## non-crystalline Al2O3 with 7.2 surface OH groups per square nanometer, reaction MoCl5 → MoCl4* + Cl* at a full inhibitor layer of 1-octanethiol (bound by OctSH + OH* → C8H17S* + H2O; 4.5 per nm²), less one molecule per cell,, supercell area 1.11 nm², p_gas = 10 Pa
transition-state theory on optB88-vdW//r2SCAN+rVV10 results
remark: not checked against measurements; a product has no bond to the surface, and might desorb; a surface atom is drawn up, over an unknown barrier; from a constrained structure, not a true saddle; one patch of a glass that a learned potential made; the product can fall back, so it assumes a further step that takes 1 s; the slab has a lower form; with estimated vibrations
log10 of net reaction events per site per second at 250 °C, disregarding competing reactions: -9.9
log10 of net reaction events per site per second at 400 °C, disregarding competing reactions: -10.8
log10 of net reaction events per site per second at 550 °C, disregarding competing reactions: -11.3

## hydroxylated m-ZrO2(-111), bridging OH coverage 4.5 nm⁻², reaction [C5H13O2Si]* + Ru(EtCp)2 → EtCp* + [C5H13O2Si]Ru(EtCp)* (Ru(EtCp)2 = bis(ethylcyclopentadienyl)ruthenium) at a full inhibitor layer of trimethoxy(propyl)silane (bound by Si(nPr)(OMe)3 + H* → SiC5H13O2* + CH4O; 2.3 per nm²), supercell area 1.33 nm², p_gas = 10 Pa
transition-state theory on HSE06-D3(BJ)//r2SCAN+rVV10 results
remark: not checked against measurements; from a constrained structure, not a true saddle; its electronic state is in doubt; the final products' energy is unknown; with estimated vibrations
log10 of net reaction events per site per second at 150 °C, disregarding competing reactions: -58.8
log10 of net reaction events per site per second at 250 °C, disregarding competing reactions: -48.0
log10 of net reaction events per site per second at 350 °C, disregarding competing reactions: -40.5

## a-Si3N4 surface bearing 4.3 NH2 groups and 4.3 NH groups per nm², reaction N-H* + MoOF4 → N-MoOF3* + HF at a full inhibitor layer of acetic acid (bound by AcOH + NH2* → C2H3O2* + NH3; 4.3 per nm²), less one molecule per cell,, supercell area 1.16 nm², p_gas = 10 Pa
transition-state theory on rev-vdW-DF2//r2SCAN+rVV10 results
remark: not checked against measurements; its edge-sharing tetrahedra may be unusually reactive; one patch of a glass that a learned potential made; the slab has a lower form; with estimated vibrations
log10 of net reaction events per site per second at 250 °C, disregarding competing reactions: -0.7
log10 of net reaction events per site per second at 400 °C, disregarding competing reactions: -0.5
log10 of net reaction events per site per second at 550 °C, disregarding competing reactions: -0.4

## bare TiN(100), reaction [CH3O]* + Mo(NtBu)2(NMe2)2 → NMe2* + [CH3O]Mo(NtBu)2(NMe2) (Mo(NtBu)2(NMe2)2 = bis(tert-butylimido)bis(dimethylamido)molybdenum) at a full inhibitor layer of trimethoxy(propyl)silane (bound by Si(nPr)(OMe)3 → SiC5H13O2* + CH3O*; 1.7 per nm²), 1.78 nm² cell, gas at 10 Pa
transition-state theory on r2SCAN+rVV10 results
remark: not checked against measurements; a higher saddle may lie on the way; an unconfirmed saddle; its electronic state is in doubt; with estimated vibrations
log10 of net reaction events per site per second at 150 °C, disregarding competing reactions: -20.5
log10 of net reaction events per site per second at 250 °C, disregarding competing reactions: -18.0
log10 of net reaction events per site per second at 350 °C, disregarding competing reactions: -16.2

## non-crystalline HfO2 with 6.7 surface OH groups per square nanometer, reaction O-H* + HfCp2Me2 → O-Hf(C5H5)2Me* + CH4 (HfCp2Me2 = bis(cyclopentadienyl)dimethylhafnium) at a full inhibitor layer of acetic acid (bound by AcOH + OH* → C2H3O2* + H2O; 6.7 per nm²), less one molecule per cell,, supercell area 1.19 nm², p_gas = 10 Pa
transition-state theory on ωB97M-V//r2SCAN+rVV10 results
remark: not checked against measurements; a surface atom is drawn up, over an unknown barrier; an unconfirmed saddle; one patch of a glass that a learned potential made; with estimated vibrations
log10 of net reaction events per site per second at 150 °C, disregarding competing reactions: -9.9
log10 of net reaction events per site per second at 250 °C, disregarding competing reactions: -8.5
log10 of net reaction events per site per second at 350 °C, disregarding competing reactions: -7.5

## amorphous TiO2 with 4.1 OH per nm², reaction [C2H5O]* + MoCl5 → Cl* + [C2H5O]MoCl4 at a full inhibitor layer of ethanol (bound by EtOH + OH* → C2H5O* + H2O; 4.1 per nm²), 1.46 nm² cell, gas at 10 Pa
transition-state theory on optB88-vdW//r2SCAN+rVV10 results
remark: not checked against measurements; from a constrained structure, not a true saddle; in the adsorbed product the ligand only bridges to the surface; one patch of a glass that a learned potential made; the constraint may raise the top; the products lie above the transition state; the separated products may be too high; with estimated vibrations
log10 of net reaction events per site per second at 250 °C, disregarding competing reactions: 4.1

## methylated a-SiO2 slab modeling SiOCH, bearing 2.8 Si-CH3 groups and 1.4 OH groups per nm², reaction OH* + Hacac → acac* + H2O (Hacac = acetylacetone (enol)), supercell area 1.45 nm², p_gas = 10 Pa
transition-state theory on r2SCAN+rVV10 results
remark: this method missed its lab check on sticking probabilities; a higher saddle may lie on the way; a lower path may exist; one patch of a glass that a learned potential made; the slab may have a lower form
log10 of net reaction events per site per second at 150 °C, disregarding competing reactions: -8.2
log10 of net reaction events per site per second at 250 °C, disregarding competing reactions: -6.9
log10 of net reaction events per site per second at 350 °C, disregarding competing reactions: -6.0
log10 of net reaction events per site per second at 450 °C, disregarding competing reactions: -5.3

## clean W(110) surface, reaction [C2H6N]* + Hf(OiPr)4 → OiPr* + [C2H6N]Hf(OiPr)3 (Hf(OiPr)4 = tetraisopropoxohafnium) at a full inhibitor layer of bis(dimethylamino)dimethylsilane (bound by SiMe2(NMe2)2 → SiC4H12N* + C2H6N*; 1.3 per nm²), supercell area 1.48 nm², p_gas = 10 Pa
transition-state theory on rev-vdW-DF2//r2SCAN+rVV10 results
remark: not checked against measurements; from a constrained structure, not a true saddle; with estimated vibrations
log10 of net reaction events per site per second at 150 °C, disregarding competing reactions: -22.1
log10 of net reaction events per site per second at 250 °C, disregarding competing reactions: -19.0
log10 of net reaction events per site per second at 350 °C, disregarding competing reactions: -16.9

## bare Cu(111), reaction RuO4 → RuO3* + O* at a full inhibitor layer of acetylacetone (enol) (bound by Hacac → C5H7O2* + ½ H2; 2.7 per nm²), 1.48 nm² cell, gas at 10 Pa
transition-state theory on r2SCAN+rVV10 results
remark: not checked against measurements; the inhibitors move aside, over an unknown barrier; the product can fall back, so it assumes a further step that takes 1 s; with estimated vibrations
log10 of net reaction events per site per second at 150 °C, disregarding competing reactions: -5.2
log10 of net reaction events per site per second at 250 °C, disregarding competing reactions: -4.1
log10 of net reaction events per site per second at 350 °C, disregarding competing reactions: -3.3

## bare Ru(0001), reaction RuO4 → RuO3* + O* at a full inhibitor layer of 1,3-dimethylimidazol-2-ylidene (bound by IMe → C5H7N2* + ½ H2; 3.8 per nm²), less one molecule per cell,, 1.57 nm² cell, gas at 10 Pa
transition-state theory on rev-vdW-DF2//r2SCAN+rVV10 results
remark: not checked against measurements; a structure isn't fully relaxed; from a constrained structure, not a true saddle; its electronic state is in doubt; other bonds change too; with estimated vibrations
log10 of net reaction events per site per second at 150 °C, disregarding competing reactions: 4.3
log10 of net reaction events per site per second at 250 °C, disregarding competing reactions: 4.3
log10 of net reaction events per site per second at 350 °C, disregarding competing reactions: 4.2

## disordered RuO2 layer on Ru(0001), with 3.8 OH per nm² (a model of ruthenium's native oxide), reaction MoCl5 → MoCl4* + Cl*, 1.57 nm² cell, gas at 10 Pa
transition-state theory on r2SCAN+rVV10 results
remark: this method missed its lab check on sticking probabilities; a lower path may exist; includes a change of the surface's moments; includes a rearrangement of the surface; one patch of a glass that a learned potential made; other bonds change too; the product can fall back, so it assumes a further step that takes 1 s
log10 of net reaction events per site per second at 150 °C, disregarding competing reactions: 0.8
log10 of net reaction events per site per second at 250 °C, disregarding competing reactions: 0.6
log10 of net reaction events per site per second at 350 °C, disregarding competing reactions: 0.5
log10 of net reaction events per site per second at 450 °C, disregarding competing reactions: 0.4

## clean Mo(110) surface, reaction Mo(cht)(CO)3 → Mo(cht)(CO)2* + CO* (Mo(cht)(CO)3 = tricarbonyl(cycloheptatriene)molybdenum) at a full inhibitor layer of acetylacetone (enol) (bound by Hacac → C5H7O2* + ½ H2; 3.3 per nm²), supercell area 1.54 nm², p_gas = 10 Pa
transition-state theory on r2SCAN+rVV10 results
remark: not checked against measurements; from a constrained structure, not a true saddle; the final products' energy is unknown; with estimated vibrations
log10 of net reaction events per site per second at 150 °C, disregarding competing reactions: -40.6
log10 of net reaction events per site per second at 250 °C, disregarding competing reactions: -33.7
log10 of net reaction events per site per second at 350 °C, disregarding competing reactions: -29.0

## Cu2O(100) with 5.6 bridging OH per nm² (a model of copper's native oxide), reaction O-H* + MoO2Br2 → O-MoOBr2(OH)*, 1.43 nm² cell, gas at 10 Pa
transition-state theory on rev-vdW-DF2//r2SCAN+rVV10 results
remark: this method missed its lab check on sticking probabilities; an electron probably moves on adsorption; its electronic state is in doubt; the product can fall back, so it assumes a further step that takes 1 s; with estimated vibrations
log10 of net reaction events per site per second at 150 °C, disregarding competing reactions: -2.8
log10 of net reaction events per site per second at 250 °C, disregarding competing reactions: -2.9
log10 of net reaction events per site per second at 350 °C, disregarding competing reactions: -4.5
log10 of net reaction events per site per second at 450 °C, disregarding competing reactions: -5.7

## Ge(100)-(2×1), with one H on each dimer atom, reaction Ge2H6 → GeH3* + GeH3*, 1.28 nm² cell, gas at 10 Pa
transition-state theory on HSE06-D3(BJ)//r2SCAN+rVV10 results
remark: r2SCAN+rVV10 missed its lab check on sticking probabilities; with estimated vibrations
log10 of net reaction events per site per second at 150 °C, disregarding competing reactions: -24.6
log10 of net reaction events per site per second at 250 °C, disregarding competing reactions: -19.8
log10 of net reaction events per site per second at 350 °C, disregarding competing reactions: -16.5
log10 of net reaction events per site per second at 450 °C, disregarding competing reactions: -14.1

## non-crystalline Ta2O5 with 4.7 surface OH groups per square nanometer, reaction [C2H3O2]H* + Hf(NMe2)4 → [C2H3O2]Hf(NMe2)3* + HNMe2 (Hf(NMe2)4 = tetrakis(dimethylamido)hafnium) at a full inhibitor layer of acetic acid (bound by AcOH + OH* → C2H3O2* + H2O; 3.9 per nm²), less one molecule per cell,, supercell area 1.27 nm², p_gas = 10 Pa
transition-state theory on r2SCAN+rVV10 results
remark: not checked against measurements; one patch of a glass that a learned potential made; the slab has a lower form; with estimated vibrations
log10 of net reaction events per site per second at 150 °C, disregarding competing reactions: 4.0
log10 of net reaction events per site per second at 250 °C, disregarding competing reactions: 2.4
log10 of net reaction events per site per second at 350 °C, disregarding competing reactions: 1.0

## clean C54-TiSi2(001) surface, reaction Ru(acac)2(CO)2 → Ru(acac)2(CO)* + CO* (with further changes of bonds; Ru(acac)2(CO)2 = bis(acetylacetonato)dicarbonylruthenium), supercell area 1.57 nm², p_gas = 10 Pa
transition-state theory on r2SCAN+rVV10 results
remark: this method missed its lab check on sticking probabilities; a lower path may exist; a lower, reacted state exists; includes a rearrangement of the surface; other bonds change too; the adsorbed molecule has a nearly broken bond; the product can fall back, so it assumes a further step that takes 1 s; the slab has a lower form; with estimated vibrations
log10 of net reaction events per site per second at 150 °C, disregarding competing reactions: -14.4
log10 of net reaction events per site per second at 250 °C, disregarding competing reactions: -11.0
log10 of net reaction events per site per second at 350 °C, disregarding competing reactions: -9.1
log10 of net reaction events per site per second at 450 °C, disregarding competing reactions: -7.8

## H-passivated Si(100)-2×1 with each dimer atom bonded to one H, reaction Si-H* + MoCl5 → Si-MoCl4* + HCl at a full inhibitor layer of butylphosphonic acid (bound by BuPO3H2 + H* → PC4H10O3* + H2; 5.1 per nm²), supercell area 1.18 nm², p_gas = 10 Pa
transition-state theory on rev-vdW-DF2//r2SCAN+rVV10 results
remark: not checked against measurements; a surface atom is drawn up, over an unknown barrier; from a constrained structure, not a true saddle; its electronic state is in doubt; other bonds change too; the final products' energy is unknown; with estimated vibrations
log10 of net reaction events per site per second at 250 °C, disregarding competing reactions: -33.4
log10 of net reaction events per site per second at 400 °C, disregarding competing reactions: -26.0
log10 of net reaction events per site per second at 550 °C, disregarding competing reactions: -21.2

## clean Co(0001) surface, reaction HfCl4 → HfCl3* + Cl* at a full inhibitor layer of (dimethylamino)trimethylsilane (bound by SiMe3(NMe2) → SiC5H14N* + ½ H2; 2.0 per nm²), less one molecule per cell,, supercell area 1.47 nm², p_gas = 10 Pa
transition-state theory on rev-vdW-DF2//r2SCAN+rVV10 results
remark: not checked against measurements; from a constrained structure, not a true saddle; the product can fall back, so it assumes a further step that takes 1 s; with estimated vibrations
log10 of net reaction events per site per second at 150 °C, disregarding competing reactions: -0.8
log10 of net reaction events per site per second at 250 °C, disregarding competing reactions: -0.4
log10 of net reaction events per site per second at 350 °C, disregarding competing reactions: -0.2

## Si0.5Ge0.5(100)-(2×1) slab with one Cl adsorbed on each atom of the surface dimers, reaction Ge2H6 → GeH2(GeH3)* + H*, supercell area 1.22 nm², p_gas = 10 Pa
transition-state theory on optB88-vdW//r2SCAN+rVV10 results
remark: r2SCAN+rVV10 missed its lab check on sticking probabilities; a lower, reacted state exists; one random arrangement of the alloy; the product can fall back, so it assumes a further step that takes 1 s; with estimated vibrations
log10 of net reaction events per site per second at 150 °C, disregarding competing reactions: -14.7
log10 of net reaction events per site per second at 250 °C, disregarding competing reactions: -14.1
log10 of net reaction events per site per second at 350 °C, disregarding competing reactions: -13.9
log10 of net reaction events per site per second at 450 °C, disregarding competing reactions: -13.8